Task: estimate the ωB97M-V/C-PCM//B3LYP-D4 result for the aqueous cleavage of the In-N bond of InCl2(H2O)-NHIn(OH)2(H2O) (a cluster model of InN) by HF (3 further explicit waters, etchant at 1 mol/L, a path on which the metal first binds the new group) (remark: this method missed its lab check; includes the metal's uptake of water; the metal may hold too few waters; forms with a further bridge, which can be much lower, were left out).
Answer: G$_{rel}$ of the reactant complex (RC) at 25 °C, with the infinitely separated reactants set to zero -66.1 kJ mol⁻¹, Gibbs free energy of the first transition state (In-F bond formation) relative to the separated reactants at 25 °C -49.9 kJ mol⁻¹, ΔG of the intermediate vs. separated reactants (bond intact, new ligand other than H2O on the metal, 25 °C) -78.3 kJ mol⁻¹, Gibbs free energy of TS2 (In–N bond cleavage with H transfer) relative to the separated reactants at 25 °C -25.5 kJ mol⁻¹ and G(product complex) − G(separated reactants) at 25 °C -98.3 kJ mol⁻¹

Task: estimate the ωB97M-V/C-PCM//B3LYP-D4 result for the aqueous cleavage of the Si-O bond of Si(OH)2F-OSiH3 (a cluster model of SiO2) by H3PO4 (2 further explicit waters, etchant at 1 mol/L, associative path) (remark: this method missed its lab check).
Answer: G$_{rel}$ of the reactant complex (RC) at 25 °C, with the infinitely separated reactants set to zero 11.0 kJ mol⁻¹, Gibbs free energy of the first transition state (Si-O bond formation) relative to the separated reactants at 25 °C 26.7 kJ mol⁻¹, ΔG(INT1, adduct) at 25 °C relative to separated reactants 13.4 kJ mol⁻¹, relative free energy of the second transition structure (H transfer) at 25 °C, with the sum of the isolated reactants set to zero 54.0 kJ mol⁻¹, relative Gibbs energy of the adduct INT2 (25 °C, separated reactants as zero) 50.3 kJ mol⁻¹ and G(product complex) − G(separated reactants) at 25 °C 33.5 kJ mol⁻¹

Q: What does ωB97M-V/SMD//B3LYP-D4 give for the aqueous cleavage of the Si-O bond of Si(OH)3-OSi(OH)3 (a cluster model of SiO2) by water (6 further explicit waters, in pure water, associative path) (remark: this method missed its lab check)?
A: The G$_{rel}$ of the reactant complex (RC) at 25 °C, with the infinitely separated reactants set to zero is -10.3 kJ mol⁻¹, the ΔG(INT1, adduct) at 25 °C relative to separated reactants is 40.1 kJ mol⁻¹, the relative Gibbs energy of the adduct INT2 (25 °C, separated reactants as zero) is 66.4 kJ mol⁻¹, the Gibbs energy of the third reaction intermediate (adduct) minus the summed Gibbs energies of the individual reactants at 25 °C is 60.0 kJ mol⁻¹ and the G(product complex) − G(separated reactants) at 25 °C is 12.6 kJ mol⁻¹.

Q: What does PBE0-D3(BJ)/SMD//B3LYP-D4 give for Mo-O bond breaking by F⁻(aq) in MoO$_{3}$ modeled as a MoO$_{2}$(OH)-OMoO$_{2}$OH cluster (2 additional explicit H₂O, etchant at 1 mol L⁻¹, path starting with binding of the new group at the metal center) (remark: this method missed its lab check; includes the metal's uptake of water; the metal may hold too few waters; forms with a further bridge, which can be much lower, were left out)?
A: The G$_{rel}$ of the reactant complex (RC) at 25 °C, with the infinitely separated reactants set to zero is -51.3 kJ mol⁻¹, the G$_{rel}$ of the Mo–F bond-forming, H-transfer transition state TS1 (25 °C, zero at separated reactants) is -32.8 kJ mol⁻¹, the ΔG of the intermediate vs. separated reactants (bond intact, new ligand other than H2O on the metal, 25 °C) is -56.6 kJ mol⁻¹, the Gibbs free energy of TS2 (Mo–O bond cleavage with H transfer) relative to the separated reactants at 25 °C is -28.8 kJ mol⁻¹ and the G(product complex) − G(separated reactants) at 25 °C is -30.0 kJ mol⁻¹.

Task: estimate the r²SCAN-D4/SMD//B3LYP-D4 result for the cleavage of the Si–Si bond in the Si cluster model SiH$_{2}$(SiH$_{3}$)-SiH$_{3}$ by aqueous F⁻ (explicit solvation by 2 further H2O, 1 mol dm⁻³ etchant, by an associative mechanism) (remark: this method missed its lab check).
Answer: G$_{rel}$ of the reactant complex (RC) at 25 °C, with the infinitely separated reactants set to zero 27.6 kJ mol⁻¹, Gibbs free energy of the first transition state (Si-F bond formation) relative to the separated reactants at 25 °C 49.0 kJ mol⁻¹, ΔG(INT1, adduct) at 25 °C relative to separated reactants 40.4 kJ mol⁻¹, ΔG of the second intermediate vs. separated reactants (bond broken, new group bound to the center, 25 °C) 86.1 kJ mol⁻¹, TS3 free energy relative to the reactants at infinite separation (Si-O bond-forming step with H transfer, T = 25 °C) 79.0 kJ mol⁻¹ and G(product complex) − G(separated reactants) at 25 °C -29.2 kJ mol⁻¹

Q: What does r²SCAN-D4/SMD//B3LYP-D4 give for the aqueous cleavage of the Ta-N bond of TaO(OH)2-NHTaO(OH)2 (a cluster model of the oxidised surface of a nitride of Ta) by HCl (3 further explicit waters, etchant at 1 mol/L, its parts already together, a path on which the metal first binds the new group) (remark: this method missed its lab check; includes the metal's uptake of water; the metal may hold too few waters; forms with a further bridge, which can be much lower, were left out)?
A: The G$_{rel}$ of the reactant complex (RC) at 25 °C, with the infinitely separated reactants set to zero is -115.1 kJ mol⁻¹, the Gibbs free energy of the first transition state (Ta-Cl bond formation) relative to the separated reactants at 25 °C is -99.3 kJ mol⁻¹, the ΔG of the intermediate vs. separated reactants (bond intact, new ligand other than H2O on the metal, 25 °C) is -126.6 kJ mol⁻¹, the Gibbs free energy of TS2 (Ta–N bond cleavage with H transfer) relative to the separated reactants at 25 °C is -79.2 kJ mol⁻¹ and the G(product complex) − G(separated reactants) at 25 °C is -179.3 kJ mol⁻¹.

Q: What does ωB97M-V/C-PCM//B3LYP-D4 give for the aqueous oxidation of the Si-Si bond of SiHF2-SiH3 (a cluster model of silicon) by H2O2 with HF (3 further explicit waters, etchant at 1 mol/L, its parts already together, multistep oxidation) (remark: this method missed its lab check)?
A: The G$_{rel}$ of the reactant complex (RC) at 25 °C, with the infinitely separated reactants set to zero is 20.2 kJ mol⁻¹, the free energy of the adduct intermediate relative to the isolated reactants at 25 °C is 43.2 kJ mol⁻¹, the free energy of the second TS referenced to infinitely separated reactants (2 Si–O bonds form, Si–Si and O–O break) at 25 °C is 68.9 kJ mol⁻¹ and the G(product complex) − G(separated reactants) at 25 °C is -544.7 kJ mol⁻¹.

Task: estimate the ωB97M-V/SMD//B3LYP-D4 result for the aqueous cleavage of the Si-Sb bond of SiF3-SbH2 (a cluster model of antimony-doped silicon) by F⁻ (explicit solvation by 3 further H2O, 1 mol dm⁻³ etchant, by an associative mechanism) (remark: this method missed its lab check).
Answer: G$_{rel}$ of the reactant complex (RC) at 25 °C, with the infinitely separated reactants set to zero 33.7 kJ mol⁻¹, ΔG(INT1, adduct) at 25 °C relative to separated reactants -16.7 kJ mol⁻¹, Gibbs energy at 25 °C of the second transition state, where the silicon–oxygen bond forms, referenced to infinitely separated reactants 2.8 kJ mol⁻¹, relative Gibbs energy of the adduct INT2 (25 °C, separated reactants as zero) -6.3 kJ mol⁻¹, free energy of the third transition state (Si-Sb bond breaking) with respect to the isolated reactants at 25 °C 13.0 kJ mol⁻¹ and relative free energy ΔG of the bond-cleaved intermediate Int3 bearing a new group on the centre at 25 °C (separated reactants taken as zero) -5.1 kJ mol⁻¹

Q: What does LC-ωPBE-D3(BJ)/SMD//B3LYP-D4 give for the aqueous cleavage of the Si-O bond of Si(OH)3-OC(O)CH3 (a cluster model of deposited SiO2) by water (helped by H3PO4) (explicit solvation by 3 further H2O, 1 mol dm⁻³ etchant, by an associative mechanism) (remark: this method missed its lab check)?
A: The G$_{rel}$ of the reactant complex (RC) at 25 °C, with the infinitely separated reactants set to zero is 10.5 kJ mol⁻¹, the ΔG(INT1, adduct) at 25 °C relative to separated reactants is 40.4 kJ mol⁻¹, the relative Gibbs energy of the adduct INT2 (25 °C, separated reactants as zero) is 33.1 kJ mol⁻¹, the free energy of the third transition state (Si-O bond breaking) with respect to the isolated reactants at 25 °C is 47.6 kJ mol⁻¹ and the G(product complex) − G(separated reactants) at 25 °C is -6.5 kJ mol⁻¹.

Task: estimate the PBE0-D3(BJ)/SMD//B3LYP-D4 result for the aqueous cleavage of the Si-Ge bond of Si(GeH3)(OH)2-GeH3 (a cluster model of SiGe) by F⁻ (1 further explicit water, etchant at 1 mol/L, associative path) (remark: this method missed its lab check; with so few waters the separated reactants lie too high, so the etchant seems too reactive).
Answer: G$_{rel}$ of the reactant complex (RC) at 25 °C, with the infinitely separated reactants set to zero -16.9 kJ mol⁻¹, Gibbs free energy of the first transition state (Si-F bond formation) relative to the separated reactants at 25 °C 13.2 kJ mol⁻¹, ΔG(INT1, adduct) at 25 °C relative to separated reactants -13.8 kJ mol⁻¹, ΔG$_{TS2}$ relative to the free reactants (Si-Ge breaking, T = 25 °C) -10.8 kJ mol⁻¹, ΔG of the second intermediate vs. separated reactants (bond broken, new group bound to the center, 25 °C) -30.2 kJ mol⁻¹ and free energy of the third activated complex (H transfer) relative to the sum of the individual reactant free energies at 25 °C -18.3 kJ mol⁻¹

Q: What does ωB97M-V/C-PCM//B3LYP-D4 give for the aqueous cleavage of the Si-Si bond of SiH$_{3}$-SiH$_{3}$ (a cluster model of silicon) by water (1 further explicit water, in pure water, direct path with no adduct) (remark: this method missed its lab check)?
A: The G$_{rel}$ of the reactant complex (RC) at 25 °C, with the infinitely separated reactants set to zero is 23.6 kJ mol⁻¹, the Gibbs free energy of the TS relative to separated reactants, Si-O formation with Si-Si cleavage and H transfer, at 25 °C is 157.3 kJ mol⁻¹ and the G(product complex) − G(separated reactants) at 25 °C is -61.1 kJ mol⁻¹.

Task: estimate the ωB97M-V/SMD//B3LYP-D4 result for the aqueous cleavage of the Si-O bond of Si(OH)3-OC(O)CH3 (a cluster model of deposited SiO2) by OH⁻ (3 further explicit waters, etchant at 1 mol/L, associative path) (remark: this method missed its lab check).
Answer: G$_{rel}$ of the reactant complex (RC) at 25 °C, with the infinitely separated reactants set to zero -21.0 kJ mol⁻¹, ΔG$_{TS1}$ vs. isolated reactants (Si–O bond making plus 2 H transfers, T = 25 °C) 30.0 kJ mol⁻¹, free energy of the adduct intermediate relative to the isolated reactants at 25 °C -29.9 kJ mol⁻¹, ΔG$_{TS2}$ relative to the free reactants (Si-O breaking, T = 25 °C) -25.0 kJ mol⁻¹ and G(product complex) − G(separated reactants) at 25 °C -67.3 kJ mol⁻¹